DFT results

Compound; Space group; Case; Theory; Mean distance to the nearest neighbour [Å]; Distance between the film's outermost nuclei [Å]; Shortest distance between two atoms [Å]
HfGeO4 (hafnium germanate); P2/c; (001) facet, 7.4 Å thin film; PBEsol; 1.916; 5.792; 1.864
WMoGeSi3; Amm2; (010) surface, 4.6 Å film; PBE; 2.548; 2.952; 2.509
Mg3STe2(11-20) slab; P-3m1; 6.0 Å thin film; PBEsol; 2.712; 4.325; 2.521
ordered Ga0.5Al0.5As0.5Sb0.5(11-20) slab; P3m1; 8.5 Å thin film; PBE; 2.519; 7.237; 2.440
ordered Ga0.4Al0.6P0.2As0.8(100) slab; I-4m2; 4.0 Å thin film; PBEsol; 2.372; 2.737; 2.288
Te5Se(100) slab; C2; 11.7 Å thin film; PBE; 2.739; 10.49; 2.626
FeSi-type rhodium germanide(001) slab; -; 4.9 Å thin film; PBEsol; 2.466; 3.020; 2.465
CoYC2(010) slab; Amm2; 6.8 Å thin film; PBE; 1.794; 5.707; 1.333